| crystal | case | functional | remark | C 1s XPS peak position on a binding-energy scale zeroed at the adsorbate-free surface's vacuum level and calibrated with one measured line [eV] |
|---|---|---|---|---|
| amorphous SiO$_{2}$ surface at a coverage of 4.1 Si-CH$_{3}$ groups per nm² | surface C atom (bonded to 3 H, and to F of the adsorbate; 2.6 Å below the adsorbate-free surface's top heavy atom) beside reacted F2 (split into F (on Si) and CH3F (with CH3 from the slab, with no bond to the surface)), surface coverage 0.69 nm⁻² | HSE06 ΔSCF on r2SCAN+rVV10 geometries | its lab check passed, but had no case like this; one small patch, and a learned potential made the glass; other products may be lower | 291.54 |